## amino-functionalized HfO₂(001) (monoclinic phase, μ-NH₂ coverage 3.8/nm², μ-OH coverage 3.8/nm²), reaction N-H* + HfCl4 → N-HfCl3* + HCl at a full inhibitor layer of butanethiol (bound by BuSH + NH2* → C4H9S* + NH3; 3.8 per nm²), less one molecule per cell,, supercell area of 1.06 nm²
r2SCAN+rVV10 results
remark: an unconfirmed saddle; the slab has a lower form
reacting H-Cl distance at the transition state: 1.31 Å
reacting Hf-N distance at the transition state: 2.11 Å
reacting N-H distance at the transition state: 2.02 Å
reacting Hf-Cl distance at the transition state: 3.79 Å

## dried amorphous SiO2, with strained, exposed Si and 1.4 free OH per nm², reaction O-H* + HfCl4 → O-HfCl3* + HCl at a full inhibitor layer of (dimethylamino)trimethylsilane (bound by SiMe3(NMe2) → SiC3H9* + C2H6N*; 0.7 per nm²), 1.45 nm² cell
r2SCAN+rVV10 results
remark: one patch of a glass that a learned potential made; the slab has a lower form
reacting H-Cl distance at the transition state: 1.43 Å
reacting Hf-O distance at the transition state: 2.04 Å
reacting O-H distance at the transition state: 1.40 Å
reacting Hf-Cl distance at the transition state: 2.70 Å

## non-crystalline RuO₂ skin on Ru(0001) carrying 3.8 OH groups per nm² (native oxide of ruthenium, modelled), reaction O-H* + HfCl4 → O-HfCl3* + HCl at a full inhibitor layer of butanethiol (bound by BuSH + OH* → C4H9S* + H2O; 3.8 per nm²), less one molecule per cell,, supercell area of 1.57 nm²
r2SCAN+rVV10 results
remark: its electronic state is in doubt; one patch of a glass that a learned potential made; the reference layer relaxed to a lower form
reacting H-Cl distance at the transition state: 1.39 Å
reacting Hf-O distance at the transition state: 1.95 Å
reacting O-H distance at the transition state: 1.48 Å
reacting Hf-Cl distance at the transition state: 2.80 Å

## a-WO₃ surface (4.1 OH nm⁻²) representing the native oxide of tungsten, reaction O-H* + HfCl4 → O-HfCl3* + HCl at a full inhibitor layer of 3-hexyne (bound by hexyne + H* → C6H11*; 2.7 per nm²), less one molecule per cell,, supercell area of 1.46 nm²
r2SCAN+rVV10 results
remark: one patch of a glass that a learned potential made
reacting H-Cl distance at the transition state: 1.30 Å
reacting Hf-O distance at the transition state: 2.11 Å
reacting O-H distance at the transition state: 2.21 Å
reacting Hf-Cl distance at the transition state: 2.87 Å